{"formula": "gas-phase dissociation Ru(CO)2(PMe3)⁻ → Ru(CO)(PMe3)⁻ + CO", "xc": "ωB97M-V//ωB97X-D3(BJ)", "remark": "not checked against measurements", "dissociation energy at 0 K [eV]": 2.24}
{"formula": "gas-phase dissociation SnEt2Cl⁻ → SnEtCl⁻ + C2H5", "xc": "ωB97M-V//ωB97X-D3(BJ)", "remark": "not checked against measurements", "dissociation energy at 0 K [eV]": 2.31}
{"formula": "Se(NCO)2⁺ → Se(NCO)⁺ + NCO (gas phase)", "xc": "ωB97M-V//ωB97X-D3(BJ)", "remark": "not checked against measurements", "dissociation energy at 0 K [eV]": 2.69}
{"formula": "gas-phase dissociation SiH2=NH⁺ → SiH2N⁺ (rearranged) + H", "case": "parent molecule: silanimine", "xc": "ωB97M-V//ωB97X-D3(BJ)", "remark": "not checked against measurements", "dissociation energy at 0 K [eV]": 2.59}
{"formula": "the gas-phase dissociation Cu(OiPr)⁻ → Cu⁻ + OiPr", "xc": "ωB97M-V//ωB97X-D3(BJ)", "remark": "not checked against measurements", "dissociation energy at 0 K [eV]": 2.54}
{"formula": "gas-phase reaction Al(CF3)Cl⁻ → AlCl⁻ + CF3", "xc": "ωB97M-V//ωB97X-D3(BJ)", "remark": "not checked against measurements", "dissociation energy at 0 K [eV]": 3.67}
{"formula": "the gas-phase dissociation GeCl2(NMe3)⁺ → GeCl2⁺ + NMe3", "xc": "ωB97M-V//ωB97X-D3(BJ)", "remark": "not checked against measurements", "dissociation energy at 0 K [eV]": 3.05}
{"formula": "the gas-phase dissociation GeH2(OH)2⁺ → GeH(OH)2 + H⁺", "xc": "ωB97M-V//ωB97X-D3(BJ)", "remark": "not checked against measurements", "dissociation energy at 0 K [eV]": 6.34}
{"formula": "the gas-phase dissociation CrMe⁻ → Cr⁻ + CH3", "xc": "ωB97M-V//ωB97X-D3(BJ)", "remark": "not checked against measurements", "dissociation energy at 0 K [eV]": 1.94}
{"formula": "gas-phase dissociation Hmmp⁺ → (CH3)2COH + CH2OMe⁺", "case": "parent molecule: 1-methoxy-2-methyl-2-propanol", "xc": "ωB97M-V//ωB97X-D3(BJ)", "remark": "not checked against measurements", "dissociation energy at 0 K [eV]": 1.73}
{"formula": "the gas-phase dissociation In(iPr)3⁺ → In(iPr)2 + iPr⁺", "xc": "ωB97M-V//ωB97X-D3(BJ)", "remark": "not checked against measurements", "dissociation energy at 0 K [eV]": 2.50}
{"formula": "the gas-phase dissociation Hf(OMe)4(OH2)⁻ → Hf(OMe)3(OH2)⁻ (as loosely held pieces) + OCH3", "xc": "ωB97M-V//ωB97X-D3(BJ)", "remark": "not checked against measurements; more diffuse functions might bind the anion more; the ion is at best metastable", "dissociation energy at 0 K [eV]": 4.62}
{"formula": "the gas-phase dissociation SnH2(vinyl)⁺ → SnH2⁺ (as loosely held pieces) + C2H3", "xc": "ωB97M-V//ωB97X-D3(BJ)", "remark": "not checked against measurements", "dissociation energy at 0 K [eV]": 2.82}
{"formula": "gas-phase O-loss channel [HONO]⁺ → [N(OH)]⁺ + O", "case": "parent molecule: nitrous acid", "xc": "ωB97M-V//ωB97X-D3(BJ)", "remark": "not checked against measurements", "dissociation energy at 0 K [eV]": 4.41}
{"formula": "gas-phase dissociation MoO(OMe)2⁺ → MoO(OMe)⁺ + OCH3", "xc": "ωB97M-V//ωB97X-D3(BJ)", "remark": "not checked against measurements", "dissociation energy at 0 K [eV]": 4.18}
{"formula": "the gas-phase dissociation Mo(C2H4)(CO)5⁻ (in loosely held pieces) → Mo(C2H4)(CO)4⁻ + CO", "xc": "ωB97M-V//ωB97X-D3(BJ)", "remark": "not checked against measurements", "dissociation energy at 0 K [eV]": 0.56}
{"formula": "the gas-phase dissociation SbClBr2⁺ → SbBr2⁺ + Cl", "xc": "ωB97M-V//ωB97X-D3(BJ)", "remark": "not checked against measurements", "dissociation energy at 0 K [eV]": 1.46}
{"formula": "gas-phase cleavage of the Co⁺–S bond in CoS⁺ to give Co⁺ and S", "xc": "ωB97M-V//ωB97X-D3(BJ)", "remark": "not checked against measurements", "dissociation energy at 0 K [eV]": 2.53}
{"formula": "gas-phase dissociation SeMe(vinyl)⁻ (in loosely held pieces) → SeMe⁻ + C2H3", "xc": "ωB97M-V//ωB97X-D3(BJ)", "remark": "not checked against measurements; the ion is at best metastable", "dissociation energy at 0 K [eV]": 0.98}
{"formula": "gas-phase dissociation SnMe3(Me-amd)⁻ (rearranged) → SnMe2(Me-amd) + CH3⁻", "case": "Me-amd: N,N'-dimethylacetamidinato", "xc": "ωB97M-V//ωB97X-D3(BJ)", "remark": "not checked against measurements; the ion is at best metastable", "dissociation energy at 0 K [eV]": 2.44}
{"formula": "gas-phase dissociation GeHMe2Cl⁻ → GeMe2Cl + H⁻", "xc": "ωB97M-V//ωB97X-D3(BJ)", "remark": "not checked against measurements; the ion is at best metastable; a dipole-bound anion wouldn't show in this basis", "dissociation energy at 0 K [eV]": 2.57}
{"formula": "fragmentation of gas-phase FeBr2(CO)2⁺ to CO⁺ and neutral FeBr2(CO)", "xc": "ωB97M-V//ωB97X-D3(BJ)", "remark": "not checked against measurements; a ground state's spin is unsure", "dissociation energy at 0 K [eV]": 5.73}
{"formula": "C2HF⁺ → CF⁺ + CH (gas phase)", "case": "parent molecule: fluoroacetylene", "xc": "ωB97M-V//ωB97X-D3(BJ)", "remark": "not checked against measurements", "dissociation energy at 0 K [eV]": 5.57}
{"formula": "gas-phase bond cleavage in TaClBr2⁻ yielding TaClBr + Br⁻", "xc": "ωB97M-V//ωB97X-D3(BJ)", "remark": "not checked against measurements; a ground state's spin is unsure", "dissociation energy at 0 K [eV]": 2.43}